DFT results

Sr$_2$MgPoO$_6$ [R3, No. 146]
functional: DD-r²SCANH with spin-orbit coupling
theoretical energy gap: 4.4 eV

Cd$_{13}$Sb$_{10}$ [P$\bar{1}$, No. 2]
functional: DFT-HSE06
theoretical energy gap: 0.5 eV